## BaPdTe(10-12) surface [P6₃/mmc], terminated by PdTe over 2 Ba, from the bulk band edges
r2SCAN+rVV10 results
VBM depth below vacuum: 2.9 eV

## CdCu₂S₃SiTe(111) surface [Cm], terminated by Cu over S, from the bulk band edges
DFT (r2SCAN) results
VBM depth below vacuum: 5.2 eV

## C₂H₈Cl₂CuN₄(11-1) surface [C2/c], terminated by 3 N over H₂N, from the bulk band edges
hybrid DFT (HSE06) results
VBM depth below vacuum: 7.3 eV

## BPS4 [I222], (010) surface, ending in 2 S over BP, from the bulk band edges
hybrid DFT (HSE06) results
VBM depth below vacuum: 6.6 eV

## FeO₈SbSr₄(010) surface [Cmmm], terminated by 2 O over 2 Sr, from the bulk band edges
r2SCAN+U results
VBM depth below vacuum: 3.7 eV

## cubic Ag₂O(221) surface [Pn-3m], terminated by half a layer of Ag over O, from the bulk band edges
DFT (r2SCAN) results
VBM depth below vacuum: 5.2 eV

## AsBBa₃O₃(11-24) surface [P6₃/mmc], terminated by BaO over BaBOAs, from the bulk band edges
DFT (r2SCAN) results
VBM depth below vacuum: 2.7 eV

## BaF₆Mo(1-10) surface [P-1], terminated by F over F and F, from the bulk band edges
hybrid DFT (HSE06) results
VBM depth below vacuum: 7.1 eV

## CdMg₃Te₄(100) surface [P-4m2], terminated by Mg₂Te₂ over MgCdTe₂, from the bulk band edges
r2SCAN+rVV10 results
VBM depth below vacuum: 5.9 eV

## Ba₃NiO₉Ta₂(10-11) surface [P-3m1], terminated by half a layer of NiO₂ over BaO, from the bulk band edges
hybrid DFT (HSE06) results
VBM depth below vacuum: 6.3 eV

## cubic Br₆K₂Pt(331) surface, terminated by 2 Br (out of KBr₃) over KBr (out of KBr₃) and Pt, from the bulk band edges
r2SCAN+rVV10 results
VBM depth below vacuum: 6.8 eV

## SrCaMgSbP [Cmc21], (010) surface, ending in Sr over P, from the bulk band edges
hybrid DFT (HSE06) results
VBM depth below vacuum: 2.7 eV

## cubic double perovskite GaO₆SbSr₂(111) surface, terminated by half a layer of Ga over SrO₃, from the bulk band edges
DFT (r2SCAN) results
VBM depth below vacuum: 5.1 eV

## Na3HoCl6 [P21/c], (10-1) surface, ending in Cl over Cl, from the bulk band edges
hybrid DFT (HSE06) results
remark: 4f levels left out
VBM depth below vacuum: 8.8 eV

## ScPS4 [P-1], (010) surface, ending in S over S and P, from the bulk band edges
r2SCAN+rVV10 results
VBM depth below vacuum: 6.8 eV

## HfO2 [P42/nmc], (100) surface, ending in HfO2 over HfO2, from the bulk band edges
hybrid DFT (HSE06) results
VBM depth below vacuum: 6.6 eV

## BaS₄Sn₂(100) surface [Pnma], terminated by Ba over 2 S, from the bulk band edges
hybrid DFT (HSE06) results
VBM depth below vacuum: 4.5 eV

## Cu2InAlSeS3 [P1], (10-1) surface, ending in Cu over Se, from the bulk band edges
DFT (r2SCAN) results
VBM depth below vacuum: 5.4 eV

## La₂MgO₆Ru(10-11) surface [R-3], terminated by half a layer of Ru over O, from the bulk band edges
DFT (r2SCAN) results
VBM depth below vacuum: 4.0 eV

## As₂STe₂(0001) surface [R-3m], terminated by Te over As, from the bulk band edges
hybrid DFT (HSE06) results
VBM depth below vacuum: 5.0 eV

## O₈SiSn₆(100) surface [F-43m], terminated by 2 O over 4 Sn, from the bulk band edges
DFT (r2SCAN) results
VBM depth below vacuum: 5.9 eV

## C₁₂H₂₄MgO₂(001) surface [P-1], terminated by H over H, H₂C, 3 H, C, H, H₂C, H, C, H₂C, C, O, MgO, HC, H₂C₂ and 2 H, from the bulk band edges
r2SCAN+rVV10 results
VBM depth below vacuum: 4.0 eV

## InPS₄(112) surface [I-4], terminated by S over InP, from the bulk band edges
DFT (r2SCAN) results
VBM depth below vacuum: 6.5 eV

## Ba5Si2N6 [P212121], (021) surface, ending in 2 Ba over Ba, N, N and 2 Ba, from the bulk band edges
hybrid DFT (HSE06) results
VBM depth below vacuum: 2.3 eV